DFT results

Crystal	Case	Method	Remark	Quadrupole coupling C_Q of ²H [MHz]	Field-gradient asymmetry η
amorphous InGaZnO4	H atom (neighbours Ga at 1.69 Å (which has 4 O), In at 2.23 Å (5 O); nearest O at 2.52 and 2.54 Å) at an O vacancy holding one H (charge +1; as H on metal; the missing O was bonded to 2 In, 1 Ga and 1 Zn; nearest metals Ga at 2.0 Å, In at 2.3 Å, Zn at 2.3 Å, In at 2.4 Å and Zn at 3.3 Å)	r2SCAN meta-GGA	such values missed their lab check, which had only other elements; a learned potential made the glass	0.048	0.39